Computed values

Within HSE06 at r2SCAN's lattice, a substitutional As impurity at the Si site complexed with a native O interstitial in α-quartz SiO2 (defect charge 0, C1 point symmetry) is found to have a bond length O-As (at the defect) of 1.720 Å.